First-principles data

Task: estimate the MACE-MPA-0 (machine-learned potential) result for Cd_Ru in marcasite-type ruthenium dinitride (on 1 of 8 sublattice sites).
Answer: energy of substitution 0.79 eV

Task: estimate the HSE06 result for a neutral In vacancy (site 3 of 5) in Mg3AgIn12 in P4/mmm (32-atom cell, from the pure elements) (remark: doubtful: it includes the strain energy of another functional's geometry).
Answer: ΔE_f 0.43 eV

Q: What does vdW-DF-cx give for the (110) surface of CaZnSn in F-43m (11.7 Å film) (remark: doubtful: it includes the strain energy of another functional's geometry)?
A: The surface formation energy is 0.99 J/m2.

Q: What does r2SCAN give for K2Mg2AsBi in P4mm?
A: The unit-cell edge length a is 4.721 angstrom and the c-axis length is 8.114 angstrom.

Task: estimate the HSE06 result for C substituting for O in magnetite (Fe3O4) in Fd-3m (1 in 16) (remark: doubtful: it includes the strain energy of another functional's geometry).
Answer: energy of substitution 6.11 eV

Task: estimate the HSEsol result for Cr_V in monoclinic VP2O7 in #4 (on 1 of 4 sublattice sites).
Answer: computed highest occupied to lowest unoccupied eigenvalue gap 1.882 eV, total spin magnetic moment of the cell 5 μ_B and maximum atom-resolved spin moment 2.556 μ_B

Task: estimate the LDA result for Sn_Ge^{0} in a sheet of Ge2SnF8 (33 atoms/cell) (remark: doubtful).
Answer: ionization potential 7.23 eV

Q: What does PET-OMat-S (machine-learned potential) give for hexagonal Y6FeSn2 in #189?
A: The elastic constant C44 is 33.53 GPa, the Voigt-Reuss-Hill Poisson ratio ν_VRH is 0.293, the v_L (polycrystal) is 3.886 km/s, the S-wave velocity of the polycrystalline material is 2.101 km/s and the elastic-constant Debye temperature T_D is 231.4 K.

Task: estimate the GAM result for the (010) facet of orthorhombic WMoGeSi3 in #63 (11.9 Å thick film).
Answer: electronic density of states near the Fermi level (within about 0.2 eV) 0.442 states/eV per atom

Task: estimate the optB86b-vdW result for a neutral Si interstitial in Ge7Si5 in Pm (24-atom cell, Ge-rich) (remark: doubtful: it includes the strain energy of another functional's geometry).
Answer: ΔE_f 3.65 eV

Task: estimate the PBEsol result for monoclinic CsSnF2Br in #8.
Answer: ΔE_f -2.10 eV atom⁻¹

Q: What does PET-MAD-S 1.6 (machine-learned potential) give for orthorhombic Sc8Sn3GeN2 in #38?
A: The bulk modulus K is 84 GPa.

Q: What does EAM (force field) give for the (11-20) facet of trigonal TiTaW in #156 (6.8 Å thick film)?
A: The surface formation energy is 1.91 J/m2.

Task: estimate the MACE-MPA-0 (machine-learned potential) result for Ag_Au (14-fold site) in tetragonal Ca3ScAu4 in #123 (on 1 of 16 sublattice sites).
Answer: energy of substitution 0.92 eV

Q: What does PET-OMAD-S (machine-learned potential) give for the (110) facet of orthorhombic HfSnS3Se in #44 (15.6 Å thick film)?
A: The surface formation energy is 0.44 J/m2.

Task: estimate the r2SCAN result for Se_S^{0} in orthorhombic Sr3SSe2 in #71 (supercell size: 30 atoms, reference: pure elements).
Answer: ΔE_f 0.17 eV

Q: What does r2SCAN+SOC give for v_W^{0} in orthorhombic WAl3 in #25 (32 atoms/cell)?
A: The electronic density of states near the Fermi level (within about 0.4 eV) is 0.276 states/eV per atom.

Task: estimate the HISS result for the (11-20) facet of trigonal SrSn2Te3 in #164 (6.8 Å thick film).
Answer: ionization potential 4.38 eV

Task: estimate the vdW-DF result for In substituting for Ti in TiAl2 in Cmmm (1 in 12) (remark: doubtful: it includes the strain energy of another functional's geometry).
Answer: energy of substitution 2.79 eV

Q: What does mTASK give for C_N (site 4 of 7) in rhombohedral Hf4Zr2TiN7 in #160 (C doping level: 4.76%)?
A: The electronic density of states near the Fermi level (within about 0.4 eV) is 0.284 states/eV per atom.

Task: estimate the HSE06 result for the (100) facet of tetragonal IrCuZnGa in #119 (3.8 Å thick film).
Answer: computed bandgap energy 0.00 eV

Q: What does HSE06 give for Al_Ge in orthorhombic Cu2ZnGeS2Te2 in #42 (on 1 of 4 sublattice sites)?
A: The electronic density of states near the Fermi level (within about 0.4 eV) is 0.125 states/eV per atom.

Task: estimate the PBEsol result for the (100) facet of tetragonal TaRuCu2 in #139 (5.4 Å thick film).
Answer: work function φ 4.65 eV

Q: What does LDA give for monoclinic Pb2Sn2HgS5 in #8 (remark: doubtful)?
A: The m_h* (harmonic average over directions) is 0.326 m0.